Bi1 O6 Te1 Ti1 in P-31c
functional: r²SCAN
magnitude of C_Q(Ti): 6.89 MHz
maximum titanium nuclear quadrupole resonance (NQR) frequency: 1.48 MHz
electric field gradient V_zz at Te: 2.08 ×10²¹ V/m²
(V_xx − V_yy)/V_zz at the Te site: 0.00
electric field gradient V_zz at O: 8.52 ×10²¹ V/m²
(V_xx − V_yy)/V_zz at the O site: 0.63

Sc3GeN in Cmcm
functional: r²SCAN
lightness in the CIE L*a*b* color space: 69
a*: 4
color parameter b*: -3
metric chroma C*_ab: 4